DFT results

amorphous In-Ga-Zn oxide (In:Ga:Zn = 1:1:2), In atom (neighbours O at 2.06, 2.08, 2.19 and 2.26 Å; H at 1.81 Å; nearest metal Zn at 2.85 Å; 1.81 Å from the defect) at an O vacancy holding two H (charge +1; as two H on metals; the missing O was bonded to 1 In and 3 Zn; nearest metals Zn at 1.8 Å, Zn at 2.1 Å, In at 2.1 Å, Zn at 2.6 Å and Zn at 3.5 Å) by r2SCAN meta-GGA (remark: a learned potential made the glass; this method's Ga and In couplings were 30 to 70% too small in two measured radicals; the isotropic part lacks core polarization; this form is never the stable one in HSE06) -> isotropic hyperfine constant A_iso of ¹¹⁵In 277 MHz, smallest-magnitude principal value of the ¹¹⁵In hyperfine tensor 247 MHz, principal hyperfine parameter A_ii of ¹¹⁵In (second largest in magnitude) 253 MHz, A_max(¹¹⁵In) (hyperfine principal value of largest magnitude) 333 MHz
alpha-quartz silica [P3221, #154], complex of magnesium on the silicon site and magnesium on the silicon site, charge state -2 by r2SCAN meta-GGA -> Bader partial charge q on one oxygen atom lying 1.3 Å from the defect center -0.74 e, Bader partial charge q on one oxygen atom lying 1.9 Å from the defect center -0.92 e, Bader partial charge q on one oxygen atom lying 2.0 Å from the defect center -1.61 e, Bader partial charge q on one oxygen atom lying 2.3 Å from the defect center -1.57 e, Bader partial charge q on one oxygen atom lying 2.6 Å from the defect center -1.59 e, Bader partial charge q on one oxygen atom lying 3.2 Å from the defect center -1.59 e
amorphous In-Ga-Zn-O (In:Ga:Zn = 3:1:1), In atom (bonded to 6 O; 3.71 Å from the defect) at an O vacancy (charge 0; the missing O was bonded to 2 In and 1 Ga; nearest metals Ga at 1.6 Å, In at 1.9 Å, In at 2.6 Å, In at 3.5 Å and In at 3.7 Å) by HSE06 on r2SCAN geometries (remark: such values missed their lab check, which had only other elements; a learned potential made the glass; it may ionize in a larger cell) -> ¹¹⁵In NMR quadrupolar coupling parameter C_Q -257 MHz
the aqueous cleavage of the Si-O bond of Si(OH)3-OTi(OH)3 (a cluster model of a silicate of Ti) by F⁻, 3 further explicit waters, etchant at 1 mol/L, associative path by ωB97M-V/SMD//B3LYP-D4 (remark: this method missed its lab check; the metal has fewer neighbors than in many solids, so may react far more easily than its film; the metal may hold too few waters; forms with a further bridge, which can be much lower, were left out) -> ΔG‡(25 °C, largest rise from reactants or any earlier minimum) 41.0 kJ/mol, base-10 logarithm of the per-bond Eyring rate in s⁻¹ at 25 °C and an etchant concentration of 1 mol L⁻¹ 5.6
amorphous Al2O3 with 7.2 OH per nm², reaction [C4H10O3Si]H* + MoO2Cl2 → [C4H10O3Si]MoO2Cl* + HCl at a full inhibitor layer of butyltrihydroxysilane (bound by Si(nBu)(OH)3 + OH* → SiC4H11O3* + H2O; 3.6 per nm²), 1.11 nm² cell by ωB97M-V//r2SCAN+rVV10 (remark: not checked against measurements; one patch of a glass that a learned potential made; the slab has a lower form) -> ΔE_rxn (separated reactants → separated products) -0.40 eV
gas-phase reaction BCl2(NiPr2) → BCl2(NHiPr) + propene by transition-state theory on CCSD(T)//PBE0-D3(BJ) (remark: not checked against measurements) -> log10 k∞ (s⁻¹) at 200 °C -21.2, log10 k∞ (s⁻¹) at 300 °C -15.0, log10 k∞ (s⁻¹) at 400 °C -10.6
Ta grain-boundary diffusion in fcc Cu along the Σ5 (310)[001] symmetric tilt boundary by RPBE (remark: the same calculation in r2SCAN missed its lab check) -> Q ∥ [001] (incl. any defect formation) 1.54 eV, Q ∥ [1-30] (incl. any defect formation) 1.82 eV, activation energy difference relative to bulk diffusion, along the easiest direction -0.22 eV, Q_gb − Q_v + E_seg (minimum over directions, E_seg < 0 for segregation) -1.04 eV
paired La_Hf and V_O at the 180° DW on (110) in o-Hf0.5Zr0.5O2 (Pca2_1), tetragonal pattern of opposite sign on the two sides, aligned polar layers, cation types alternating layer by layer along c, two-site defect carrying charge +1 at (0, 0, 0) and (0.25, -0.25, 0.25) in the high-symmetry nonpolar cell, 3-coordinate O position, 1 defect per 74 Å² of DW by HSE06 on r2SCAN+rVV10 geometries (remark: not checked against measurements; the defect changes its form as the wall passes; uncorrected for its images' field, which can attract the wall) -> defect energy offset between the two domains, magnitude 0.001 eV
the gas-phase dissociation Si(vinyl)Cl2 → Si(vinyl)Cl + Cl by r2SCAN-D4//ωB97X-D3(BJ) (remark: not checked against measurements) -> BDE at 0 K 3.55 eV
CH3CH2CH adsorbed on the Si-terminated Mo3Si(110) surface by r2SCAN+rVV10//rev-vdW-DF2 (remark: the same calculation in rev-vdW-DF2 missed its lab check) -> formation energy (reference species: CH4(g), H2(g)) 2.28 eV
third transition state in the aqueous cleavage of the Si-O bond of Si(OH)3-OGa(OH)2(H2O) (a cluster model of a silicate of Ga) by water (helped by H3PO4), 3 further explicit waters, etchant at 1 mol/L, associative path; at this point: 2 H transfers by B3LYP-D4/C-PCM -> d(Si–O) for the bond to the leaving group 1.745 angstrom, magnitude of the imaginary vibrational frequency 634 cm-1
adsorbate-free Ru (0001) facet, N atom (bonded to H, and to 3 Ru of the surface) of intact adsorbed NH, areal coverage of 0.99 per square nanometer by PBEsol ΔSCF on r2SCAN+rVV10 geometries -> N 1s core-level binding energy relative to E_F (calibrated against one experimental peak) 397.88 eV
In-Zn-O in the amorphous phase (In:Zn at. ratio 1:3), Zn atom (bonded to 4 O; 3.66 Å from the defect) at an O vacancy holding two H (charge 0; as two H on metals; the missing O was bonded to 3 In and 1 Zn; nearest metals In at 2.1 Å, Zn at 2.1 Å, In at 2.2 Å, In at 2.6 Å and Zn at 2.9 Å) by LAK on r2SCAN geometries (remark: such values missed their lab check; a learned potential made the glass) -> zinc-67 quadrupolar coupling C_Q -24.8 MHz
gas-phase reaction TeH(CF3) → Te + CHF3 by transition-state theory on ωB97M(2)//PBE0-D3(BJ) (remark: not checked against measurements; the products need a change of spin) -> log10 k∞ (s⁻¹) at 200 °C -9.8, log10 k∞ (s⁻¹) at 300 °C -5.8, log10 k∞ (s⁻¹) at 400 °C -3.0
monoclinic zirconia [P21/c, #14], titanium on the zirconium site, charge +1, spin 1/2, about C1 symmetry, nucleus: Ti with 7 O at 1.86 to 2.29 Å, part of the defect, 2.07 Å from the atom with the most spin by HSE06 hybrid DFT (remark: transition-metal guests' couplings missed their lab check; a lower, rearranged state exists; much of the isotropic part may be the PAW potential's error; the orbital term is left out, and may be large) -> ⁴⁷Ti hyperfine matrix eigenvalue with the smallest absolute value 2.74 MHz, ⁴⁷Ti principal hyperfine coupling constant (intermediate in magnitude) 3.41 MHz, ⁴⁷Ti principal hyperfine coupling constant (largest in magnitude) 3.61 MHz, core spin-polarisation contribution to the ⁴⁷Ti Fermi contact term -1.76 MHz
amorphous In-Ga-Zn-O (In:Ga:Zn = 1:1:4), Zn atom (bonded to 4 O; 2.90 Å from the defect) at interstitial H (charge -1; as H on metal; nearest metals Zn at 1.6 Å, Zn at 1.9 Å, Zn at 2.6 Å, Zn at 2.8 Å and Zn at 2.9 Å) by r2SCAN meta-GGA (remark: not checked against measurements; a learned potential made the glass; usually not the lowest form at this charge; includes a lasting rearrangement of the glass; without the cell's charged background, about 0.2 eV higher per unit of positive charge; with the core hole its sign may differ) -> Zn 1s binding energy shift in the initial-state approximation, relative to the Zn mean in the pristine film -0.26 eV, initial-state zinc 1s core-electron binding energy minus that of the same atom without the defect -0.09 eV